DFT results

At the DFT-PBE level, the rhombohedral IrRu (11-20) surface in R-3m (8.0 Å film) shows a work function of 4.6 eV.

At the revPBE level, monoclinic AlGaInO6Sc in Cm shows a formation energy of -2.3 eV/atom.

According to DFT (r2SCAN), a Zr_Hf center (next to 2 C and 4 N) in orthorhombic CHf4N3 in Cmmm (12.5% Zr) has a density of states within about 0.4 eV of the Fermi level of 0.247 states/eV per atom.

According to DFT-PBEsol, a Bi_Pb center in tetragonal perovskite lead titanium oxide (1 in 6) has a substitution energy of 1.0 eV.